Calculated properties

Crystal	Symmetry	System	Functional	Remark	Result	expt.
BiPSe3	P21/m	-	PET-MAD-S 1.6 (machine-learned potential)	doubtful: it relaxed to a cell whose proportions differ from the given one's by over 8%	atomic volume 27 A^3/atom	-
intermetallic Ba6MgAu	I4/mmm, No. 139	-	PET-OMat-S (machine-learned potential)	-	minimum optical phonon frequency ω_min at the Γ point (imaginary modes negative) 27.99 cm-1	-
copper thallium selenide (Cu2TlSe2)	I4/mmm, No. 139	-	LDA	-	electronic DOS in a window of about ±0.2 eV centered on the Fermi energy 0.462 states/eV per atom	-
vanadium tin selenide (V2Sn3Se10)	P-3m1, No. 164	pressurized to 8 GPa	HLE17	-	net spin moment 0.2 μB/atom	-
CaB2S4	I4/m	-	HSE06	-	calculated energy gap 3.8 eV	-
Mg2ZnAs2	Ibam	-1.5% uniaxial strain along [001]	revPBE0	-	calculated energy gap 1.1 eV	-
intermetallic Pt12CuNi2	I4/m, No. 87	-	EAM (force field)	-	minimum optical phonon frequency ω_min at the Γ point (imaginary modes negative) 82.81 cm-1	-
27H-silicon carbide	-	(0001) plane strained biaxially by +1%, remaining dimensions unchanged	HSE06	-	calculated energy gap 2.8 eV	unstrained SiC (6H, P63mc): band gap = 2.9 eV